Computed values

Compound, Space group, Case, Theory, Result
MoSSe, Cm, "sheet, 4 layers", r²SCAN+D3(BJ), mean nearest-neighbour distance 2.439 Å; z_max − z_min of the atomic positions 22.53 Å; mean interlayer distance 6.372 Å
hcp Y, -, "(10-10) slab, slab thickness = 15.6 Å", PBEsol, mean nearest-neighbour distance 3.438 Å; distance between the top and bottom atomic planes of the slab 13.33 Å; shortest nearest-neighbor distance 3.376 Å